Computed values

crystal & symmetry & case & functional & remark & result \\
\hline
hydroxylated monoclinic ZrO2 (-111) facet with 4.5 μ-OH groups per nm² & - & N atom (in C6H17HfN2O; bonded to 2 C and Hf, and to Zr of the surface) of the adsorbed product of the step O-Hf(NEtMe)3* + H2O → O-Hf(NEtMe)2(OH)* + HNEtMe (earlier: Hf(NEtMe)4 binds at O-H and loses NEtMe as HNEtMe), areal coverage of 0.75 per square nanometer & HSE06 ΔSCF on r²SCAN+rVV10 geometries & its lab check passed, but had no case like this; the product may have lower forms & N 1s binding energy (referenced to the vacuum level of the adsorbate-free surface, calibrated to one measured line) 402.60 eV \\
amorphous In-Ga oxide (In:Ga = 1:5) & - & O atom (bonded to 1 In and 3 Ga; 2.83 Å from the defect) at an O vacancy holding two H (charge +2; as one H on metal and a hydroxyl; the missing O was bonded to 3 Ga; nearest metals Ga at 1.9 Å, Ga at 2.2 Å, Ga at 2.3 Å, In at 3.5 Å and Ga at 3.7 Å) & HSE06 on r²SCAN geometries & such values missed their lab check; a learned potential made the glass; the sign means little, as η is near 1 & C_Q(¹⁷O) -2.57 MHz \\
single Ni atom adsorbed on W(110) at a biaxial strain of −3% & - & - & RPBE & not checked against measurements & adatom migration barrier for hopping in the most favorable direction 0.457 eV \\
molybdenum phosphide & P-6m2 & silver diffusing by the vacancy mechanism, replacing phosphorus, with a phosphorus-site vacancy as its partner & RPBE on r²SCAN geometries & not checked against measurements; activation energies built on it missed their lab check & migration barrier within the (001) plane 1.68 eV; upper limit on the migration energy for diffusion in all three dimensions 3.96 eV; energy of the highest solute–vacancy exchange transition state above the lowest-energy solute–vacancy pair 1.44 eV \\
H-terminated 4H-SiC(0001) (one H per top Si) with 12.2 H per nm² replaced by I & - & removal of one surface atom as CI4(g), lateral cell area of 0.98 nm² & rev-vdW-DF2//r²SCAN+rVV10 & not checked against measurements; a rebuilt layer, which a real surface needn't reach; an upper bound; on the hexagonally stacked one of this polytype's two terraces & E_rem, lowest value among the sites found, any ligands sourced from the surface 3.92 eV \\
titanium nitride & Fm-3m & osmium diffusing by the vacancy mechanism, replacing titanium, with a titanium-site vacancy as its partner & r2SCAN meta-GGA & not checked against measurements; activation energies built on it missed their lab check & migration barrier in all three dimensions 3.61 eV; energy of the highest solute–vacancy exchange transition state above the lowest-energy solute–vacancy pair 3.44 eV \\
silicon carbodiimide nitride & Aea2 & titanium-on-carbon substitution, μ_Ti − μ_Ti(elemental) = -3.99 eV, μ_C − μ_C(elemental) = 0 eV & r²SCAN with HSE06 band edges & the host itself is unstable; the chemical potentials are unsure; not converged with the cell's size; an unsure finite-size correction; not checked against measurements & ΔEf(q = -3) with the Fermi energy at the VBM 17.64 eV; ΔEf(q = -4) with the Fermi energy at the VBM 23.16 eV \\
La-doped HfO2/SiO2 bilayer on the Si(001) substrate & - & O atom (bonded to 1 P at 1.65 Å and 1 Si at 1.66 Å with an angle of 147°; bonded to the added P; at the Si/SiO2 interface at the channel's lower face) at a Si dangling bond (backed by two Si and one O) with P in place of the Si (charge 0; 0.3 Å into the Si from the Si/SiO2 interface at the channel's lower face) in a stack & HSE06 hybrid DFT & one small model of the interface & net charge on O from ground-state IAO population analysis -0.85 e \\
cubic BN (F-43m) with C on 1.56% of the N sites (1.3×10²¹ cm⁻³) & - & periodic array of neutral dopants, at the undoped r2SCAN lattice, site symmetry 3m, no spin-orbit coupling & HSE06 on r²SCAN geometries & not checked against measurements; another form is close in energy, and other methods may prefer it; other states lie between the host-like edges & calculated Eg(doped) − Eg(undoped), taken between host-like band edges -0.042 eV; energy separation of filled and empty bands in the doped crystal at the calculated k-points 0.858 eV \\
α-cristobalite SiO2(101) with 4.9 single silanols per nm² & - & band of the O-H stretch of OH bonded to Hf (one mode per cell) at the reacting site after the step O-Hf(OMe)3* + H2O → O-Hf(OH)(OMe)2* + MeOH (earlier: Hf(OMe)4 monomer binds at O-H and loses OMe as MeOH), 1.6 nm² cell & GGA-PBEsol & such values missed their lab check in r2SCAN+rVV10; the product may have lower forms & wave number (harmonic) 3716 1/cm \\
Ga-Zn-O in the amorphous phase (Ga:Zn at. ratio 5:1) & - & O atom (neighbours Ga at 1.87 Å (which has 4 O), Ga at 1.89 Å (4 O), Ga at 1.91 Å (4 O)), no defects, quench #6, broadening = 1 eV, energy calibrated to expt. ZnO peak & LAK with a full core hole on r²SCAN geometries & not checked against measurements; a learned potential made the glass & O K-edge XAS peak cross-section (1st of 3 peaks) 1.41 Mb; peak absorption cross section at the oxygen K edge (2nd peak out of 3) 1.00 Mb; σ_peak (O K-edge XAS, peak 3 of 3) 0.47 Mb \\
amorphous InGaZnO4 with 6.9 OH per nm² & - & C atom (bonded to 3 H and In; C-In 2.18 Å) of intact adsorbed (3-dimethylaminopropyl)dimethylindium, coverage 0.86 per nm² & r²SCAN+rVV10 & one small patch, and a learned potential made the glass; the surface is metastable, as it has a lower form; partly dissociated, with a bond stretched by over 18%; a bond of the surface opens & bonded C–H distance 1.09 Å; height above the topmost non-hydrogen atom of the adsorbate-free surface 3.6 Å \\